Computed values

compound  symmetry  functional  result
trigonal TlNiPuF6  P-31c  HSE06 hybrid DFT  sizes of the largest moments within atomic spheres (Pu) 4.39 μB; sizes of the largest moments within atomic spheres (Ni) 1.76 μB
hexagonal CaLaTe2  P6_3/mmc  HSE06 hybrid DFT  sizes of the largest moments within atomic spheres (La) 0.30 μB
FrRa2Co2F9  R3m  HSE06 hybrid DFT  sizes of the largest moments within atomic spheres (Co) 2.63 μB
K2MnU3O11  R-3c  HSE06 hybrid DFT  sizes of the largest moments within atomic spheres (Mn) 4.30 μB
tetragonal SrCa3Mn2O8  P4mm  HSE06 hybrid DFT  sizes of the largest moments within atomic spheres (Mn) 2.53 μB
CaMn(CO3)2  R-3  HSE06 hybrid DFT  sizes of the largest moments within atomic spheres (Mn) 4.31 μB
monoclinic Li2MnCrO4  C2/c  HSE06 hybrid DFT  sizes of the largest moments within atomic spheres (Mn) 3.31 μB; sizes of the largest moments within atomic spheres (Cr) 2.44 μB
Cs2Co(CO3)2  C2/m  HSE06 hybrid DFT  sizes of the largest moments within atomic spheres (Co) 2.65 μB